{"formula": "HfTiCl₈", "sg": "P2, no. 3", "xc": "r2SCAN+rVV10", "remark": "doubtful", "orientationally averaged effective hole mass (harmonic average) [m_0]": 1.842}